Calculated properties

1. LaB5O9 (space group P21/c): r2SCAN vibrational Helmholtz free energy at 50 K 121 meV per atom, vibrational Helmholtz free energy at 100 K 120 meV per atom, vibrational Helmholtz free energy at 200 K 115 meV per atom, vibrational Helmholtz free energy at 298 K 105 meV per atom, vibrational Helmholtz free energy at 600 K 49 meV per atom, vibrational Helmholtz free energy at 1000 K -71 meV per atom
2. TlK₂Br₃ (space group Immm, orthorhombic): r2SCAN+rVV10 vibrational Helmholtz free energy at 50 K 13 meV per atom, vibrational Helmholtz free energy at 100 K 3 meV per atom, vibrational Helmholtz free energy at 200 K -33 meV per atom, vibrational Helmholtz free energy at 298 K -80 meV per atom, vibrational Helmholtz free energy at 600 K -271 meV per atom, vibrational Helmholtz free energy at 1000 K -584 meV per atom
3. CuTmS₂ (space group Pnma, orthorhombic): r2SCAN vibrational Helmholtz free energy at 50 K 32 meV per atom, vibrational Helmholtz free energy at 100 K 28 meV per atom, vibrational Helmholtz free energy at 200 K 8 meV per atom, vibrational Helmholtz free energy at 298 K -22 meV per atom, vibrational Helmholtz free energy at 600 K -158 meV per atom, vibrational Helmholtz free energy at 1000 K -397 meV per atom
4. CrBeCsSe₃ (space group Cmcm, orthorhombic): r2SCAN+rVV10 vibrational Helmholtz free energy at 50 K 35 meV per atom, vibrational Helmholtz free energy at 100 K 30 meV per atom, vibrational Helmholtz free energy at 200 K 10 meV per atom, vibrational Helmholtz free energy at 298 K -20 meV per atom, vibrational Helmholtz free energy at 600 K -156 meV per atom, vibrational Helmholtz free energy at 1000 K -393 meV per atom
5. Al₂Ru (space group I4/mmm, tetragonal): r2SCAN vibrational Helmholtz free energy at 50 K 51 meV per atom, vibrational Helmholtz free energy at 100 K 50 meV per atom, vibrational Helmholtz free energy at 200 K 41 meV per atom, vibrational Helmholtz free energy at 298 K 23 meV per atom, vibrational Helmholtz free energy at 600 K -72 meV per atom, vibrational Helmholtz free energy at 1000 K -256 meV per atom
6. Ni₇Ca₃B₂ (space group R-3m, rhombohedral): r2SCAN vibrational Helmholtz free energy at 50 K 46 meV per atom, vibrational Helmholtz free energy at 100 K 44 meV per atom, vibrational Helmholtz free energy at 200 K 31 meV per atom, vibrational Helmholtz free energy at 298 K 8 meV per atom, vibrational Helmholtz free energy at 600 K -101 meV per atom, vibrational Helmholtz free energy at 1000 K -303 meV per atom
7. ZnGeF₄ (space group P-1, triclinic): r2SCAN+rVV10 vibrational Helmholtz free energy at 50 K 45 meV per atom, vibrational Helmholtz free energy at 100 K 42 meV per atom, vibrational Helmholtz free energy at 200 K 27 meV per atom, vibrational Helmholtz free energy at 298 K 3 meV per atom, vibrational Helmholtz free energy at 600 K -112 meV per atom, vibrational Helmholtz free energy at 1000 K -322 meV per atom
8. PtZnSr₃O₆ (space group R-3c, rhombohedral): r2SCAN vibrational Helmholtz free energy at 50 K 53 meV per atom, vibrational Helmholtz free energy at 100 K 51 meV per atom, vibrational Helmholtz free energy at 200 K 38 meV per atom, vibrational Helmholtz free energy at 298 K 18 meV per atom, vibrational Helmholtz free energy at 600 K -85 meV per atom, vibrational Helmholtz free energy at 1000 K -279 meV per atom
9. LiSCN (space group Pnma, orthorhombic): r2SCAN+rVV10 vibrational Helmholtz free energy at 50 K 84 meV per atom, vibrational Helmholtz free energy at 100 K 82 meV per atom, vibrational Helmholtz free energy at 200 K 71 meV per atom, vibrational Helmholtz free energy at 298 K 52 meV per atom, vibrational Helmholtz free energy at 600 K -41 meV per atom, vibrational Helmholtz free energy at 1000 K -218 meV per atom
10. Fr2VCl6 (space group I4/mmm): r2SCAN+U+rVV10 vibrational Helmholtz free energy at 50 K 26 meV per atom, vibrational Helmholtz free energy at 100 K 19 meV per atom, vibrational Helmholtz free energy at 200 K -6 meV per atom, vibrational Helmholtz free energy at 298 K -43 meV per atom, vibrational Helmholtz free energy at 600 K -198 meV per atom, vibrational Helmholtz free energy at 1000 K -464 meV per atom
11. Ruddlesden-Popper Zr₂Ba₃S₇ (space group P4₂/mnm, tetragonal): r2SCAN+rVV10 vibrational Helmholtz free energy at 50 K 30 meV per atom, vibrational Helmholtz free energy at 100 K 25 meV per atom, vibrational Helmholtz free energy at 200 K 3 meV per atom, vibrational Helmholtz free energy at 298 K -30 meV per atom, vibrational Helmholtz free energy at 600 K -173 meV per atom, vibrational Helmholtz free energy at 1000 K -422 meV per atom
12. AlYC (space group Cmcm, orthorhombic): r2SCAN+rVV10 vibrational Helmholtz free energy at 50 K 60 meV per atom, vibrational Helmholtz free energy at 100 K 59 meV per atom, vibrational Helmholtz free energy at 200 K 50 meV per atom, vibrational Helmholtz free energy at 298 K 33 meV per atom, vibrational Helmholtz free energy at 600 K -57 meV per atom, vibrational Helmholtz free energy at 1000 K -232 meV per atom
13. Zr2NiRuBi2 (space group I-42d): r2SCAN vibrational Helmholtz free energy at 50 K 28 meV per atom, vibrational Helmholtz free energy at 100 K 24 meV per atom, vibrational Helmholtz free energy at 200 K 3 meV per atom, vibrational Helmholtz free energy at 298 K -28 meV per atom, vibrational Helmholtz free energy at 600 K -168 meV per atom, vibrational Helmholtz free energy at 1000 K -413 meV per atom
14. LaAu3Sc4O12 (space group Im-3): r2SCAN vibrational Helmholtz free energy at 50 K 64 meV per atom, vibrational Helmholtz free energy at 100 K 63 meV per atom, vibrational Helmholtz free energy at 200 K 54 meV per atom, vibrational Helmholtz free energy at 298 K 38 meV per atom, vibrational Helmholtz free energy at 600 K -49 meV per atom, vibrational Helmholtz free energy at 1000 K -219 meV per atom
15. Cu₂Y₂O₅ (space group Pnma, orthorhombic): r2SCAN vibrational Helmholtz free energy at 50 K 59 meV per atom, vibrational Helmholtz free energy at 100 K 57 meV per atom, vibrational Helmholtz free energy at 200 K 47 meV per atom, vibrational Helmholtz free energy at 298 K 29 meV per atom, vibrational Helmholtz free energy at 600 K -65 meV per atom, vibrational Helmholtz free energy at 1000 K -245 meV per atom
16. Ba2Cu2O3 (space group C2/m): r2SCAN vibrational Helmholtz free energy at 50 K 42 meV per atom, vibrational Helmholtz free energy at 100 K 37 meV per atom, vibrational Helmholtz free energy at 200 K 17 meV per atom, vibrational Helmholtz free energy at 298 K -13 meV per atom, vibrational Helmholtz free energy at 600 K -144 meV per atom, vibrational Helmholtz free energy at 1000 K -375 meV per atom
17. AlLi₃N₂ (space group Ia-3, cubic): r2SCAN vibrational Helmholtz free energy at 50 K 89 meV per atom, vibrational Helmholtz free energy at 100 K 88 meV per atom, vibrational Helmholtz free energy at 200 K 85 meV per atom, vibrational Helmholtz free energy at 298 K 77 meV per atom, vibrational Helmholtz free energy at 600 K 20 meV per atom, vibrational Helmholtz free energy at 1000 K -108 meV per atom
18. Pt5AgSi (space group P4/mmm): r2SCAN vibrational Helmholtz free energy at 50 K 26 meV per atom, vibrational Helmholtz free energy at 100 K 20 meV per atom, vibrational Helmholtz free energy at 200 K -4 meV per atom, vibrational Helmholtz free energy at 298 K -40 meV per atom, vibrational Helmholtz free energy at 600 K -192 meV per atom, vibrational Helmholtz free energy at 1000 K -452 meV per atom
19. La₅B₄N₉ (space group Pbcm, orthorhombic): r2SCAN vibrational Helmholtz free energy at 50 K 88 meV per atom, vibrational Helmholtz free energy at 100 K 87 meV per atom, vibrational Helmholtz free energy at 200 K 77 meV per atom, vibrational Helmholtz free energy at 298 K 61 meV per atom, vibrational Helmholtz free energy at 600 K -21 meV per atom, vibrational Helmholtz free energy at 1000 K -180 meV per atom
20. Mg4Te3Se (space group P-4m2): r2SCAN+rVV10 vibrational Helmholtz free energy at 50 K 30 meV per atom, vibrational Helmholtz free energy at 100 K 25 meV per atom, vibrational Helmholtz free energy at 200 K 3 meV per atom, vibrational Helmholtz free energy at 298 K -30 meV per atom, vibrational Helmholtz free energy at 600 K -173 meV per atom, vibrational Helmholtz free energy at 1000 K -422 meV per atom
21. Cs2V5O13 (space group I4mm): r2SCAN+U vibrational Helmholtz free energy at 50 K 69 meV per atom, vibrational Helmholtz free energy at 100 K 66 meV per atom, vibrational Helmholtz free energy at 200 K 51 meV per atom, vibrational Helmholtz free energy at 298 K 29 meV per atom, vibrational Helmholtz free energy at 600 K -74 meV per atom, vibrational Helmholtz free energy at 1000 K -264 meV per atom
22. PbLi₂O₃ (space group C2/c, monoclinic): r2SCAN vibrational Helmholtz free energy at 50 K 55 meV per atom, vibrational Helmholtz free energy at 100 K 53 meV per atom, vibrational Helmholtz free energy at 200 K 42 meV per atom, vibrational Helmholtz free energy at 298 K 23 meV per atom, vibrational Helmholtz free energy at 600 K -75 meV per atom, vibrational Helmholtz free energy at 1000 K -262 meV per atom
23. CoAs2O4 (space group P42/m): r2SCAN+U vibrational Helmholtz free energy at 50 K 63 meV per atom, vibrational Helmholtz free energy at 100 K 61 meV per atom, vibrational Helmholtz free energy at 200 K 50 meV per atom, vibrational Helmholtz free energy at 298 K 32 meV per atom, vibrational Helmholtz free energy at 600 K -61 meV per atom, vibrational Helmholtz free energy at 1000 K -240 meV per atom
24. sodalite-type Li₄Be₃As₃O₁₂Cl: r2SCAN vibrational Helmholtz free energy at 50 K 87 meV per atom, vibrational Helmholtz free energy at 100 K 86 meV per atom, vibrational Helmholtz free energy at 200 K 79 meV per atom, vibrational Helmholtz free energy at 298 K 67 meV per atom, vibrational Helmholtz free energy at 600 K -3 meV per atom, vibrational Helmholtz free energy at 1000 K -148 meV per atom
25. ordered CdSe₀.₅S₀.₅ (space group P3m1, trigonal): r2SCAN+rVV10 vibrational Helmholtz free energy at 50 K 26 meV per atom, vibrational Helmholtz free energy at 100 K 20 meV per atom, vibrational Helmholtz free energy at 200 K -6 meV per atom, vibrational Helmholtz free energy at 298 K -42 meV per atom, vibrational Helmholtz free energy at 600 K -196 meV per atom, vibrational Helmholtz free energy at 1000 K -459 meV per atom
26. SnCdCu₂Te₃S (space group Cm, monoclinic): r2SCAN+rVV10 vibrational Helmholtz free energy at 50 K 23 meV per atom, vibrational Helmholtz free energy at 100 K 17 meV per atom, vibrational Helmholtz free energy at 200 K -10 meV per atom, vibrational Helmholtz free energy at 298 K -47 meV per atom, vibrational Helmholtz free energy at 600 K -206 meV per atom, vibrational Helmholtz free energy at 1000 K -477 meV per atom
27. Zn₂MgF₆ (space group P4₂/mnm, tetragonal): r2SCAN vibrational Helmholtz free energy at 50 K 52 meV per atom, vibrational Helmholtz free energy at 100 K 50 meV per atom, vibrational Helmholtz free energy at 200 K 39 meV per atom, vibrational Helmholtz free energy at 298 K 20 meV per atom, vibrational Helmholtz free energy at 600 K -78 meV per atom, vibrational Helmholtz free energy at 1000 K -266 meV per atom
28. InMoO4 (space group Cmmm): r2SCAN+U vibrational Helmholtz free energy at 50 K 68 meV per atom, vibrational Helmholtz free energy at 100 K 66 meV per atom, vibrational Helmholtz free energy at 200 K 58 meV per atom, vibrational Helmholtz free energy at 298 K 42 meV per atom, vibrational Helmholtz free energy at 600 K -43 meV per atom, vibrational Helmholtz free energy at 1000 K -210 meV per atom
29. PtNi₃ (space group I4/mmm, tetragonal): r2SCAN vibrational Helmholtz free energy at 50 K 33 meV per atom, vibrational Helmholtz free energy at 100 K 30 meV per atom, vibrational Helmholtz free energy at 200 K 13 meV per atom, vibrational Helmholtz free energy at 298 K -14 meV per atom, vibrational Helmholtz free energy at 600 K -140 meV per atom, vibrational Helmholtz free energy at 1000 K -367 meV per atom
30. KCoPO₄·H₂O (space group Pc, monoclinic): r2SCAN+U vibrational Helmholtz free energy at 50 K 125 meV per atom, vibrational Helmholtz free energy at 100 K 124 meV per atom, vibrational Helmholtz free energy at 200 K 115 meV per atom, vibrational Helmholtz free energy at 298 K 100 meV per atom, vibrational Helmholtz free energy at 600 K 25 meV per atom, vibrational Helmholtz free energy at 1000 K -124 meV per atom
31. VTa₂O₆ (space group C2/m, monoclinic): r2SCAN+U vibrational Helmholtz free energy at 50 K 69 meV per atom, vibrational Helmholtz free energy at 100 K 67 meV per atom, vibrational Helmholtz free energy at 200 K 58 meV per atom, vibrational Helmholtz free energy at 298 K 40 meV per atom, vibrational Helmholtz free energy at 600 K -47 meV per atom, vibrational Helmholtz free energy at 1000 K -218 meV per atom
32. CuSmS₂ (space group P2₁/c, monoclinic): r2SCAN vibrational Helmholtz free energy at 50 K 32 meV per atom, vibrational Helmholtz free energy at 100 K 28 meV per atom, vibrational Helmholtz free energy at 200 K 10 meV per atom, vibrational Helmholtz free energy at 298 K -20 meV per atom, vibrational Helmholtz free energy at 600 K -153 meV per atom, vibrational Helmholtz free energy at 1000 K -388 meV per atom